Computed values

monoclinic Au₁₄Zr₃₂C₁₆PS (space group P2₁/m, #11) by r2SCAN => net magnetic moment μ 0.00 μ_B/atom
cubic Ir₂ZnS₄ (space group Fd-3m, #227) by HSE06 => computed band gap Eg 2.13 eV
trigonal Mg₂BaSb₂ (space group P-3m1, #164) by r2SCAN+rVV10 => E_f -0.96 eV/atom
orthorhombic Nb₅Cr₇O₂₄ (space group Cmm2, #35) by r2SCAN => shear modulus G 107 GPa, tensile modulus 278 GPa
tetragonal AlIn₃As₄ (110) surface (space group I-42m, #121) by r2SCAN => surface energy 0.64 J/m²
monoclinic BeZn₃Hg₄Se₈ (space group C2, #5) by r2SCAN+rVV10 => shear modulus G 22 GPa, tensile modulus 58 GPa
Hf3ZrAsN4Te (space group P-3m1) by r2SCAN => E_f -1.59 eV/atom
tetragonal BiPd₂La₂ (space group P4/mbm, #127) by r2SCAN => net magnetic moment μ 0.00 μ_B/atom